Calculated properties

hybrid DFT (HSE06) run on LiYOSe (P4/nmm) finished: computed Eg^dir = 3.58 eV, computed E_gap with SO coupling = 3.44 eV, crystallographic density Dx = 4.71 g/cm^3, energy above the lowest-energy combination of other phases = 21 meV per atom
hybrid DFT (HSE06) run on Nb₂O₅ (C2/m) finished: computed Eg^dir = 4.29 eV, crystallographic density Dx = 3.55 g/cm^3, energy above the lowest-energy combination of other phases = 84 meV per atom; vs experiment: Nb2O5 (orthorhombic, Pbam): band gap = 3.5 eV; Nb2O5 (phase not stated): density = 4.55 g/cm³
hybrid DFT (HSE06) run on CuCd₂AlS₄ (I4̄) finished: computed Eg^dir = 2.22 eV, computed E_gap with SO coupling = 2.21 eV, crystallographic density Dx = 4.22 g/cm^3, energy above the lowest-energy combination of other phases = 9 meV per atom
hybrid DFT (HSE06) run on La₂MgZrO₆ (P2₁/c) finished: computed Eg^dir = 5.98 eV, crystallographic density Dx = 6.16 g/cm^3, energy above the lowest-energy combination of other phases = 17 meV per atom